First-principles data

Crystal & Symmetry & Functional & Remark & Formation enthalpy [eV/atom] & expt. \\
\hline
orthorhombic Ta₂WSi₆ & No. 21 & PBEsol & - & -0.51 & - \\
tetragonal HfZr₂TiSe₈ & No. 115 & r2SCAN & - & -1.16 & - \\
AlN & P63/mmc & MACE-MPA-0 (machine-learned potential) & doubtful: it includes the strain energy of another functional's geometry & -0.89 & AlN (hexagonal, P63mc): formation enthalpy -318 kJ/mol, or -1.648 eV/atom (298 K) \\
monoclinic Ga₈As₅Sb₃ & No. 8 & PET-OMat-S (machine-learned potential) & - & -0.24 & - \\
orthorhombic HfTiSiGe & No. 51 & PBEsol & doubtful: it includes the strain energy of another functional's geometry & -0.51 & - \\
AlB3N4 & Imm2 & PBE+D3(BJ) & - & -0.83 & - \\
orthorhombic AlB₃N₃As & No. 25 & PBE+D3(BJ) & - & -0.33 & - \\
Cd2Si2P3I3 & Cm & rev-vdW-DF2 & - & -0.16 & - \\